Calculated properties

formula; space group; system; functional; remark; result
bare rutile TiO2(110); -; ordered monolayer of the phosphonic acid C12H11O3P (R-PO(OH)2 → RPO3H* + H*, R = biphenyl-4-yl, H* on a surface anion), 3.49 molecules per nm², 2 per cell; rev-vdW-DF2; "sensitive to the slab's thickness; protons moved, so the layer isn't quite the equation's product"; "number of adsorbate–surface bonds averaged over the molecules 1.5 per molecule; mean d(O_mol–Ti_surf) 2.07 Å"
wurtzite GaN; P63mc; In on Ga's site next to interstitial F, charge 0, spin 1/2, about C1 symmetry, nucleus: Ga with 4 N at 1.93 to 1.99 Å and 1 F at 2.01 Å, 1.99 Å from the atom with the most spin; HSE06; "this charge is never the stable one; the isotropic part lacks core polarization"; "principal value of A(⁶⁹Ga) closest to zero -56.6 MHz; ⁶⁹Ga A-tensor eigenvalue of intermediate magnitude -57.0 MHz; largest-magnitude principal value of the ⁶⁹Ga hyperfine tensor -61.2 MHz"
Pt(111) (clean surface); -; C atom (bonded to 3 H and C) of intact adsorbed EtOH, surface concentration Γ = 0.94 nm⁻²; RPBE ΔSCF on r²SCAN+rVV10 geometries; not checked against measurements; core-level C 1s binding-energy shift (relative to C bonded to 3 H and C in gaseous EtOH, after adding the adsorbate-free surface's work function) -1.03 eV
short-circuited Ir/o-Hf₀.₅Zr₀.₅O₂/Ir heterostructure (polar Pca2_1 phase, all layers (111)-oriented); -; 6 cation planes thick, ordered alloy, fcc Ir strained to fit the film, abrupt single-domain model, polarization counted from cubic fluorite, with 1 O removed for each outermost cation at its top interface, polarized away from the top interface; RPBE on r²SCAN+rVV10 geometries; the same calculation in HSE06 missed its lab check; "electron Schottky barrier height with polarization pointing away from the interface 1.46 eV; φBn at the interface where P points from the film into the electrode 1.96 eV; p-type Schottky barrier with polarisation pointing away from the interface 2.67 eV; Φp (P pointing toward the interface) 2.17 eV"
FE o-phase HfO₂ (Pca2_1) containing clusters of adjacent substitutional La atoms (12.5% of cations) and compensating O vacancies (3.12% of O sites); -; Hf₂₈La₄O₆₂ cell at zero stress, coherent polarization reversal along the Pbcm pathway, O ions moving across the cation planes; PBEsol; "the same calculation in r2SCAN+rVV10 missed its lab check; the polar phase is strongly distorted; real films switch at far lower fields"; "intrinsic coercive field for forward switching, from the steepest slope of the energy path 22.3 MV/cm; backward-switching intrinsic Ec, from the steepest gradient of the energy–polarization path 22.2 MV/cm"
4H-SiC; P63mc; Sc on Si's site next to vanadium (V, which isn't a vacancy) on Si's site, in its lowest form at each charge; HSEsol; not checked against measurements; "relaxation volume in charge state 0 10.8 Å³; slope of the defect formation energy versus biaxial strain in the (001) plane (tensile positive) for charge state 0 -364 meV/%; dE_f/dε for uniaxial stress ∥ [100] (ε > 0 in tension, q = 0, min. over orientations) -149 meV/%; strain sensitivity of the defect formation energy under [100] uniaxial tensile stress, signed maximum over orientations (q = 0) -131 meV/%"
fluorine-terminated m-HfO₂(-111) with a F surface density of 18.3 nm⁻²; -; ligand transfer F* + Zn(CH3)2 → CH3* + ZnF(CH3), which hands CH3 to a top Hf atom (originally bonded to 5 F and 3 O), 1.31 nm² supercell; ωB97M-V//r²SCAN+rVV10; "r2SCAN+rVV10 missed its lab check on barriers; a lower path may exist; a more strongly bound state lies off this path; the starting site has a lower form; the surface is metastable, as it has a lower form"; overall barrier including desorption (largest rise from any state to a later one) 1.65 eV
an extra Sr atom in amorphous AlN; -; charge +2, mean over cells' lowest sites; r2SCAN; a learned potential made the glass; "QB(Sr) 1.49 e; total magnetic moment 0.0 μ_B"
InAl3P4; P-43m; interstitial Co, an ordered alloy; HSE06; "a lower state may be missing; this method missed its lab check"; "most positive thermodynamically stable charge state 2 e; lowest stable charge state 0.00 e"
the reaction cyclo[C(CH3)(NCH3)N(CH3)SiH2]* → cyclo[C(CH3)(NCH3)N(CH3)SiH]* + H* on Ni/Si-terminated NiSi(010) (axes b < a < c); -; -; optB88-vdW//rev-vdW-DF2; "not checked against measurements; a bond is so stretched that an adsorbate may be little more than its pieces"; ΔE of reaction with adsorbates at infinite separation -0.60 eV
rutile SnO2; P42/mnm; Rh on Sn's site, net spin 1 μB at charge 0 and 0 μB at charge -1; HISS + one-dimensional multiphonon theory with HSE06 coupling; "other routes probably dominate; such values missed their lab check badly, and real capture can be far faster"; "direct non-radiative multiphonon capture cross-section for electrons at 300 K, defect initially in charge state 0 2.2e-20 cm²; hole capture cross-section σp at 300 K via direct multiphonon emission, defect charge q = -1 before capture 1.1e-20 cm²"
amorphous Ga-Zn oxide (Ga:Zn = 1:1); -; "Zn atom (bonded to 4 O; 3.06 Å from the defect) at interstitial H (charge +1; as a hydroxyl; nearest metals Ga at 2.4 Å, Zn at 2.5 Å, Ga at 2.6 Å, Zn at 3.1 Å and Zn at 3.1 Å)"; HSE06 on r²SCAN geometries; "such values missed their lab check; a learned potential made the glass; includes a lasting rearrangement of the glass; the sign means little, as η is near 1"; ⁶⁷Zn NQCC (C_Q) -24.2 MHz
MoSi₂(112) surface reaction MoBr₄* → MoBr₃* + Br* (tetragonal structure, Si-terminated slab, 16.9 at./nm² of preadsorbed Si); -; supercell area of 1.24 nm²; RPBE//rev-vdW-DF2; "the layer has a lower arrangement that the search missed; the saddle has no imaginary mode on a rigid slab; the surface itself rearranges; counts from the reactant's rearranged layer"; transition-state energy relative to the gas-phase reactant -1.10 eV
InP; F-43m, #216; copper on the indium sublattice at the In-core Lomer dislocation, Burgers vector 1/2⟨110⟩, line along ⟨110⟩, glide plane (001), core structure: 5/7 ring, one defect per 16.7 Å of line; HSE06 on r²SCAN geometries; "not checked against measurements; includes the potential of a charged line, which depends on the cell; the crystal between the cell's cores is strongly sheared"; Fermi level above the bulk VBM at which the defect at the core changes between charge states +1 and 0 0.76 eV
RuTi; Pm-3m; In on Ru's site, rich limits set by the pure elements or spontaneous vacancies, ignoring other compounds; r2SCAN; not checked against measurements; "In impurity formation energy in the Ru-rich limit, referenced to bulk In 2.30 eV; In impurity formation energy in the Ti-rich limit, referenced to bulk In 0.61 eV"
reaction Hf(cyclo[CCHCHCHCH])(N(CH3)2)3* → Hf(N(CH3)2)3* + cyclo[CCHCHCHCH]* on Hf/N-terminated HfN(100); -; -; harmonic transition-state theory on r²SCAN+rVV10//rev-vdW-DF2; "the same calculation in rev-vdW-DF2 missed its lab check on barriers; no saddle was found on the path"; 300 °C reverse rate constant per site at unit coverages, log10(k/s⁻¹) 12.6
the aqueous cleavage of the Si-O bond of Si(OSiH3)(OH)F-OSiH3 (a cluster model of SiO2) by HF2⁻ with NH4⁺; -; 3 further explicit waters, etchant at 1 mol/L, its parts already together, associative path; ωB97M-V/C-PCM//B3LYP-D4; "this method missed its lab check; the change with temperature is unreliable"; log10 of the reaction rate per bond in 1/s from the Eyring equation at 80 °C with the preassociated etchant complex at 1 M 4.9
the reaction Ir(MeCp)(chd)* → Ir(chd)* + (MeCp)* on Ir(211) precovered with 5.5 H per nm²; -; 1.82 nm² cell, chd: 1,3-cyclohexadiene; harmonic transition-state theory on optB88-vdW//rev-vdW-DF2; "the same calculation in rev-vdW-DF2 missed its lab check on clean surfaces' barriers; may be too fast, as any rise to the separated fragments isn't counted"; log10 of the unblocked reaction probability per gas-surface encounter at 300 °C (no blocking by the layer) 0.0
the reaction Mo((CH3)3CN)2* → Mo(CH3C(CH2)(CH3)N)((CH3)3CN)* + H* on Si-terminated Mo5Si3(110); -; -; harmonic transition-state theory on optB88-vdW//rev-vdW-DF2; the same calculation in rev-vdW-DF2 missed its lab check on barriers; "log10 of the forward rate constant in s⁻¹ at 200 °C -2.3; log10 of the forward rate constant in s⁻¹ at 300 °C 0.4; log10 of the forward rate constant in s⁻¹ at 400 °C 2.3; 300 °C reverse rate constant per site at unit coverages, log10(k/s⁻¹) -4.3"
a-InGaZnO (In:Ga:Zn = 2:1:3); -; In atom (bonded to 6 O at 2.09 to 2.34 Å), defect-free, melt-quenched sample 7; r2SCAN; "such values missed their lab check, which had only other elements; a learned potential made the glass; the sign means little, as η is near 1"; "¹¹⁵In nuclear quadrupole coupling constant (C_Q) -192 MHz; η (EFG) 0.90"
single Au atom adsorbed on Zr(0001); -; -; RPBE; "the same calculation in r2SCAN+rVV10 missed its lab check on metal adatoms; the program warned about an electronic state; the slab's magnetism may be an artefact"; E_ads (vs. isolated atom, negative = bound) -3.778 eV
rhombohedral LaAlO3; R-3c; interstitial Pd; DD-RSH-CAM; "a lower state may be missing; a further charge may be stable; this method missed its lab check"; "most positive thermodynamically stable charge state 2 e; lowest stable charge state 0.00 e"
solid Fe(C6H6O)(CO)3 (C6H6O has SMILES C=c1ccoc1=C); -; crystal of discrete molecules packed in P2/c, 4 f.u. in the primitive cell; rev-vdW-DF2; "this method missed its lab check on differences between like compounds; melting and decomposition are ignored; this method overstates metal-organics' vapor pressures, on average over tenfold; this functional's sublimation energies depend on the pseudopotentials"; "log10 VP (Pa, -25 °C) -0.2; log10 VP (Pa, 25 °C) 2.4; log10 VP (Pa, 75 °C) 4.3; sublimation point at 1 Torr 292 K"
the reaction RhCl(CO)* → RhCl* + CO* on Si-terminated MnP-type RhSi(011) (axes b < a < c) precovered with 15.2 Si per nm²; -; 1.58 nm² cell; harmonic transition-state theory on optB88-vdW//rev-vdW-DF2; "the same calculation in rev-vdW-DF2 missed its lab check on clean surfaces' barriers; the surface itself rearranges; the barrier may be too high, as the path starts above the reactants' lowest state"; 300 °C reverse rate constant per site at unit coverages, log10(k/s⁻¹) 7.0